Computed values

compound	system	theory	remark	result
a bilayer of SnSSe (S-Sn-Se from the bottom) on GaSe in AbbA CbA stacking	sites lettered from the bottom, anions in capitals, strained to a common lattice	DFT (LDA)	not checked against measurements	relative energy ΔE referenced to AbbA BaC stacking -10.17 meV per unit cell; interlayer distance between facing atomic planes 2.825 Å; potential step (top vacuum minus bottom vacuum) 115.3 mV; rigid-layer shear (C) mode frequency 19.7 1/cm; rigid-layer breathing mode frequency 27.6 1/cm
an antiparallel bilayer of MgBr2 on GaSe midway between AbbA BaC and AbbA CbA stacking	sites lettered from the bottom, anions in capitals, strained to a common lattice	DFT (LDA)	not checked against measurements	relative energy ΔE referenced to AbbA BaC stacking 10.99 meV per unit cell; interlayer distance between facing atomic planes 3.284 Å; potential step (top vacuum minus bottom vacuum) 112.0 mV